Calculated properties

With DFT-PBE, we obtain for Mo3P (I-42m) (uniaxial strain ∥ [100]: +1.6%, transverse dimensions constant) a density of electronic states g(E) within roughly 0.4 eV on either side of the Fermi level of 0.695 states/eV per atom. Calculations on O4VW (P21/c) (-0.8% isotropic strain within the (010) plane) with DFT-PBE yield a volume of 10.9 Å³ per atom.